tetragonal YOCl, (100) surface plane, 7.8-Å-thick slab
functional: DFT (PBE)
VBM depth below vacuum: 6.20 eV

monoclinic InTe in No. 12, (010) surface plane, 4.5-Å-thick slab
functional: DFT (PBEsol)
VBM depth below vacuum: 5.13 eV

orthorhombic GeSi4C in No. 44, (010) surface plane, 3.6-Å-thick slab
functional: DFT (PBEsol)
VBM depth below vacuum: 4.40 eV

fluorite-type PbF2, (111) surface plane, 10.2-Å-thick slab
functional: DFT (PBEsol)
VBM depth below vacuum: 6.58 eV

monoclinic ordered Hf0.8Zr0.2S2 in No. 12, atomically thin sheet, thickness of 2 layers
functional: DFT-LDA
VBM depth below vacuum: 6.39 eV

AuBr in P42/ncm, sheet, 3 layers
functional: HSE06@PBE
VBM depth below vacuum: 5.74 eV

AlGa2As3 in P3m1, (11-20) surface, 10.0 Å film
functional: rev-vdW-DF2
VBM depth below vacuum: 5.21 eV

monoclinic ordered Si0.5Ge0.5 in No. 8, (010) surface plane, d_slab = 6.0 Å, hydrogen termination
functional: HSEsol
VBM depth below vacuum: 5.22 eV

rhombohedral WO2 in No. 160, atomically thin sheet, thickness of 4 layers
functional: PBE+D3(BJ)
VBM depth below vacuum: 6.11 eV

monoclinic KO3Cl in No. 11, (010) surface plane, 8.4-Å-thick slab
functional: DFT (PBEsol)
VBM depth below vacuum: 6.64 eV

orthorhombic Ga3AsP2 in No. 36, (100) surface plane, 11.6-Å-thick slab
functional: DFT (PBEsol)
VBM depth below vacuum: 5.27 eV

Ge2Si5C in I-4, (100) surface, 13.2 Å film
functional: DFT (PBE)
VBM depth below vacuum: 4.85 eV